Computed values

1. Y4Sb3Te5 in Pmm2: r²SCAN+rVV10 density 6.67 g/cm³, energy above competing phases 30 meV/atom, cohesive energy 4.52 eV/atom, states at Fermi level 0.15 per eV per atom
2. monoclinic GeLi<sub>2</sub>NiO<sub>4</sub> in P2/c, No. 13: r2SCAN meta-GGA density 5.01 g/cm³, energy above competing phases 6 meV/atom, cohesive energy 4.77 eV/atom
3. SnHgTl2Te4 in I-42m, No. 121: r²SCAN+rVV10 density 7.90 g/cm³, energy above competing phases -17 meV/atom, cohesive energy 2.66 eV/atom
4. tetragonal PbPo<sub>2</sub>Sn<sub>2</sub>Te in I4/mmm, No. 139: r²SCAN+rVV10 density 8.08 g/cm³, energy above competing phases 7 meV/atom, cohesive energy 3.16 eV/atom
5. orthorhombic Co<sub>5</sub>Pt in Cmmm, No. 65: r2SCAN meta-GGA density 11.54 g/cm³, energy above competing phases 37 meV/atom, cohesive energy 4.93 eV/atom, states at Fermi level 0.68 per eV per atom
6. cubic CrV in Fd-3m, No. 227: OFR2 density 7.11 g/cm³, states at Fermi level 0.98 per eV per atom
7. hexagonal Be<sub>12</sub>Co<sub>3</sub>La<sub>2</sub>Nb in P6/mmm, No. 191: r2SCAN meta-GGA density 5.16 g/cm³, energy above competing phases 95 meV/atom, cohesive energy 4.22 eV/atom, states at Fermi level 0.21 per eV per atom
8. rhombohedral C<sub>2</sub>O<sub>2</sub>Zr<sub>3</sub> in R-3m, No. 166: r2SCAN meta-GGA density 6.32 g/cm³, energy above competing phases 123 meV/atom, cohesive energy 7.48 eV/atom, states at Fermi level 0.05 per eV per atom
9. orthorhombic Cs<sub>4</sub>F<sub>10</sub>Na<sub>2</sub>O<sub>2</sub>Y<sub>2</sub> in Immm, No. 71: r²SCAN+rVV10 density 4.36 g/cm³, cohesive energy 4.73 eV/atom
10. trirutile magnesium bismuthate: r²SCAN+rVV10 density 7.88 g/cm³, energy above competing phases 13 meV/atom, cohesive energy 4.12 eV/atom
11. hexagonal Ba<sub>6</sub>In<sub>2</sub>Ni in P-62m, No. 189: GGA-PBEsol density 5.26 g/cm³, states at Fermi level 1.22 per eV per atom
12. tetragonal Au<sub>4</sub>Hg<sub>3</sub>Zn in P4/mmm, No. 123: r2SCAN meta-GGA density 16.22 g/cm³, energy above competing phases 94 meV/atom, cohesive energy 2.06 eV/atom, states at Fermi level 0.27 per eV per atom
13. Ag2Sc3AsTe4 in R-3m: r2SCAN meta-GGA density 6.19 g/cm³, energy above competing phases 28 meV/atom, cohesive energy 4.02 eV/atom, states at Fermi level 0.04 per eV per atom
14. tetragonal As<sub>4</sub>Cd<sub>4</sub>Si in P-42<sub>1</sub>c, No. 114: r²SCAN+rVV10 density 6.36 g/cm³, energy above competing phases 95 meV/atom, cohesive energy 2.56 eV/atom
15. WOs2Ir in Cmcm: r2SCAN meta-GGA density 21.76 g/cm³, energy above competing phases -21 meV/atom, cohesive energy 8.05 eV/atom, states at Fermi level 0.44 per eV per atom
16. tetragonal lanthanum dicarbide in I4/mmm, No. 139: r2SCAN meta-GGA density 5.26 g/cm³, energy above competing phases -16 meV/atom, cohesive energy 6.71 eV/atom, states at Fermi level 0.33 per eV per atom; vs experiment: density = 5.29 g/cm³ (CaC2 type)
17. orthorhombic HfN<sub>4</sub>W<sub>2</sub> in Pbcn, No. 60: r2SCAN meta-GGA density 12.73 g/cm³, cohesive energy 7.07 eV/atom
18. monoclinic HfSSe in P2<sub>1</sub>/m, No. 11: r²SCAN+rVV10 density 6.69 g/cm³, energy above competing phases 2 meV/atom, cohesive energy 5.83 eV/atom
19. Rb2CdZn2Sn2Sb6 in I-42m: r2SCAN meta-GGA density 5.65 g/cm³, energy above competing phases 20 meV/atom, cohesive energy 2.35 eV/atom
20. CdZn3(CN2)4 in C222: r²SCAN+rVV10 density 3.57 g/cm³, energy above competing phases 26 meV/atom, cohesive energy 4.83 eV/atom
21. orthorhombic lithium metatitanate in Immm, No. 71: r²SCAN+U density 3.54 g/cm³, energy above competing phases 18 meV/atom; vs experiment: Li2TiO3 (C2/c): density = 3.42 g/cm³
22. orthorhombic GaMgNO in Pca2<sub>1</sub>, No. 29: r2SCAN meta-GGA density 4.39 g/cm³, energy above competing phases 131 meV/atom, cohesive energy 4.73 eV/atom
23. tetragonal Ge<sub>2</sub>MoNb<sub>2</sub> in P4/mbm, No. 127: r2SCAN meta-GGA density 8.74 g/cm³, energy above competing phases 86 meV/atom, cohesive energy 5.58 eV/atom, states at Fermi level 0.56 per eV per atom
24. CsHf2Zr4As3Te6 in C2/m: GGA-PBEsol density 6.19 g/cm³, energy above competing phases -33 meV/atom, states at Fermi level 0.39 per eV per atom
25. monoclinic Cu<sub>2</sub>NiO<sub>4</sub>Zn in C2/m, No. 12: r²SCAN+U density 6.67 g/cm³, energy above competing phases 64 meV/atom
26. monoclinic NbO<sub>5</sub>Pu in C2/m, No. 12: r2SCAN meta-GGA density 6.22 g/cm³, cohesive energy 6.32 eV/atom
27. Ni5Ag7Zn2Al2Ge2 in P4/mmm: r2SCAN meta-GGA density 8.86 g/cm³, cohesive energy 3.58 eV/atom, states at Fermi level 0.365 per eV per atom
28. trigonal NaO<sub>3</sub>Sc<sub>2</sub> in P-3m1, No. 164: r2SCAN meta-GGA density 3.90 g/cm³, energy above competing phases 120 meV/atom, cohesive energy 6.04 eV/atom, states at Fermi level 0.24 per eV per atom
29. orthorhombic B<sub>4</sub>NpO<sub>16</sub>Ta<sub>3</sub> in C222, No. 21: r2SCAN meta-GGA density 8.08 g/cm³, energy above competing phases 55 meV/atom, cohesive energy 6.99 eV/atom
30. hexagonal NaS<sub>6</sub>VW<sub>2</sub> in P6<sub>3</sub>/mcm, No. 193: r²SCAN+rVV10 density 5.43 g/cm³, energy above competing phases 12 meV/atom, cohesive energy 5.20 eV/atom
31. CuMg5O6 in C2: r²SCAN+U density 4.16 g/cm³, energy above competing phases 16 meV/atom
32. NaPb2 in P-3m1: GGA-PBEsol density 8.41 g/cm³, energy above competing phases 19 meV/atom, states at Fermi level 0.30 per eV per atom